Simulation summary

1. Ge2CSi3N8 (Pm): SevenNet-l3i5 (machine-learned potential) (remark: doubtful: the cell and its end members may not have kept one structure) energy of mixing from Ge3Si3N8 and C3Si3N8 in the Pm structure -5.351 meV/atom